Computed values

Ca₃YIn₄ [Im-3m] was studied in phonons alone in r2SCAN, at 300 K, where its electronic mean free path ℓ at T = 300 K calculated with r²SCAN equals 7.7 nm. Within phonons alone in r2SCAN, at 300 K, LaPdGa6 [P4/mmm] is found to have an electronic mean free path ℓ at T = 300 K calculated with r²SCAN of 8.0 nm. Sc5Se7 [C2/m] was studied in phonons alone in r2SCAN, at 300 K, where its electronic mean free path ℓ at T = 300 K calculated with r²SCAN equals 6.0 nm. Within phonons alone in r2SCAN, at 300 K, CuGa₃ [Immm] is found to have an electronic mean free path ℓ at T = 300 K calculated with r²SCAN of 8.4 nm. HfZr₅N₅ [C2/m] was studied in phonons alone in r2SCAN, at 300 K, where its electronic mean free path ℓ at T = 300 K calculated with r²SCAN equals 4.2 nm. ε-Ti₂N [P4₂/mnm] was studied in phonons alone in r2SCAN, at 300 K, where its electronic mean free path ℓ at T = 300 K calculated with r²SCAN equals 5.9 nm. AuGeTe [P3m1] was studied in phonons alone in r2SCAN, at 300 K, where its electronic mean free path ℓ at T = 300 K calculated with r²SCAN equals 5.5 nm. Er₄Os₇Ge₆ [Im-3m] was studied in phonons alone in r2SCAN, at 300 K, where its electronic mean free path ℓ at T = 300 K calculated with r²SCAN equals 2.2 nm. SrAgIn₄ [Cmcm] was studied in phonons alone in r2SCAN, at 300 K, where its electronic mean free path ℓ at T = 300 K calculated with r²SCAN equals 7.6 nm. La₅B₂N₆ [C2/m] was studied in phonons alone in r2SCAN, at 300 K, where its electronic mean free path ℓ at T = 300 K calculated with r²SCAN equals 11.8 nm. Sc₄ZrN₄ [I4/m] was studied in phonons alone in r2SCAN, at 300 K, where its electronic mean free path ℓ at T = 300 K calculated with r²SCAN equals 8.7 nm. Within phonons alone in r2SCAN, at 300 K, ZrReSi [P-62m] is found to have an electronic mean free path ℓ at T = 300 K calculated with r²SCAN of 8.6 nm. Within phonons alone in r2SCAN, at 300 K, Sr₂CuGeSi₂ [Fmmm] is found to have an electronic mean free path ℓ at T = 300 K calculated with r²SCAN of 17.2 nm. Within phonons alone in r2SCAN, at 300 K, rock-salt ZrC [Fm-3m] is found to have an electronic mean free path ℓ at T = 300 K calculated with r²SCAN of 20.5 nm. Within phonons alone in r2SCAN, at 300 K, B2 NdMg is found to have an electronic mean free path ℓ at T = 300 K calculated with r²SCAN of 2.9 nm. La₅Ni₂Al₃ [Cmcm] was studied in phonons alone in r2SCAN, at 300 K, where its electronic mean free path ℓ at T = 300 K calculated with r²SCAN equals 1.4 nm. Within phonons alone in r2SCAN, at 300 K, Na₂Pd₄Ga₃ [Cmce] is found to have an electronic mean free path ℓ at T = 300 K calculated with r²SCAN of 8.8 nm. Within phonons alone in r2SCAN, at 300 K, Zr₂Si [I4/mcm] is found to have an electronic mean free path ℓ at T = 300 K calculated with r²SCAN of 10.1 nm. Within phonons alone in r2SCAN, at 300 K, Ti₃WMo₂B₄ [Amm2] is found to have an electronic mean free path ℓ at T = 300 K calculated with r²SCAN of 9.7 nm. ordered Hf₂.₅Zr₀.₅C₂ [C2/m] was studied in phonons alone in r2SCAN, at 300 K, where its electronic mean free path ℓ at T = 300 K calculated with r²SCAN equals 3.6 nm. AlHf₄N₃ [P6₃/mmc] was studied in phonons alone in r2SCAN, at 300 K, where its electronic mean free path ℓ at T = 300 K calculated with r²SCAN equals 5.9 nm. ordered Hf₁.₅Zr₀.₅N [Pm] was studied in phonons alone in r2SCAN, at 300 K, where its electronic mean free path ℓ at T = 300 K calculated with r²SCAN equals 5.5 nm. Zr₄NbC₅ [I4/mmm] was studied in phonons alone in r2SCAN, at 300 K, where its electronic mean free path ℓ at T = 300 K calculated with r²SCAN equals 7.6 nm. Ti₄NbN₄ [I4/m] was studied in phonons alone in r2SCAN, at 300 K, where its electronic mean free path ℓ at T = 300 K calculated with r²SCAN equals 4.1 nm.